DFT results

| crystal | system | theory | remark | result |
|---|---|---|---|---|
| N/Al(110) with 6.7 N atoms nm⁻² adsorbed on the originally clean surface | reaction 1/2 N2(g) → N(surface), periodic surface cell, 0.90 nm² in area | r²SCAN+rVV10 | this method missed its lab check; a rebuilt layer, which a real surface needn't reach | mean reaction energy (from zero up to this coverage) -1.93 eV; mean reaction energy (from 4.4 per nm² up to this coverage) -2.29 eV |
| hydroxylated m-ZrO2(-111) (4.5 bridging OH nm⁻²) after exchange of 0.8 OH nm⁻² for Cl | reaction OH(surface) + HCl(g) → Cl(surface) + H2O(g), periodic surface cell, 1.33 nm² in area | RPBE//r²SCAN+rVV10 | not checked against measurements | mean reaction energy (from zero up to this coverage) -0.55 eV |
| hydroxyl-terminated monoclinic-phase HfO2(-111) carrying 2.3 singly coordinated and 2.3 bridging OH groups per nm², after 1.5 OH groups per nm² were each replaced by one Cl | reaction OH(surface) + HCl(g) → Cl(surface) + H2O(g), periodic surface cell, 1.31 nm² in area | rev-vdW-DF2//r²SCAN+rVV10 | not checked against measurements | mean reaction energy (from zero up to this coverage) -0.46 eV; mean reaction energy (from 0.8 per nm² up to this coverage) -0.48 eV |
| bare NiAl(110) following iodine adsorption, 13.0 × 10¹⁴ cm⁻² I added | reaction I(g) → I(surface), periodic surface cell, 0.92 nm² in area | rev-vdW-DF2//r²SCAN+rVV10 | r2SCAN+rVV10 missed its lab check; a rebuilt layer, which a real surface needn't reach | mean reaction energy (from zero up to this coverage) -1.90 eV |